First-principles data

| Crystal | Symmetry | System | Theory | Remark | Result |
|---|---|---|---|---|---|
| potassium platinum fluoride KPtF6 | #166 | Sr substitutional on K (Sr_K), x_Sr = 25% | r²SCAN+SOC | - | near-Fermi-level density of states (DOS, window half-width ≈ 0.4 eV) 0.407 states/eV per atom |
| Ca4La2As3O2 | #139 | neutral O interstitial (O_i), periodic cell with 44 atoms | vdW-DF-C09 | doubtful | near-Fermi-level density of states (DOS, window half-width ≈ 0.4 eV) 0.149 states/eV per atom |
| Ba3Fe2O5Te | #123 | P substitutional on O (P_O) (site 2 of 2), site fraction 1/15 | GGA-PBEsol | not the ground state | near-Fermi-level density of states (DOS, window half-width ≈ 0.4 eV) 0.506 states/eV per atom; spin polarization near the Fermi level -22.34 %; net magnetic moment of the simulation cell (spin only) 21.36 μ_B; largest on-site spin moment 3.207 μ_B |
| NbMo7 | P4/mmm | Ta substituting for Nb, 1 in 4 | r²SCAN+SOC | - | near-Fermi-level density of states (DOS, window half-width ≈ 0.4 eV) 0.498 states/eV per atom |
| Ru7B3 | P63mc | P substituting for B, 8.33% P | r²SCAN | - | near-Fermi-level density of states (DOS, window half-width ≈ 0.4 eV) 0.843 states/eV per atom |
| Co2Pt2Cu3 | R3m | Ni substituting for Pt (next to 3 Co, 3 Cu and 6 Pt), 12.5% Ni | GGA-PBEsol | - | near-Fermi-level density of states (DOS, window half-width ≈ 0.4 eV) 0.884 states/eV per atom; spin polarization near the Fermi level -55.63 %; net magnetic moment of the simulation cell (spin only) 14.12 μ_B; largest on-site spin moment 1.736 μ_B |
| Pt5S5Se3Te2 | #156 | neutral Te vacancy (V_Te) (site 2 of 2), periodic cell with 45 atoms | r²SCAN+D3(BJ) | - | near-Fermi-level density of states (DOS, window half-width ≈ 0.4 eV) 0.256 states/eV per atom |
| CrMnRh4Al2 intermetallic | #123 | - | r²SCAN | - | near-Fermi-level density of states (DOS, window half-width ≈ 0.4 eV) 0.420 states/eV per atom; spin polarization near the Fermi level 70.61 %; largest on-site spin moment 3.940 μ_B |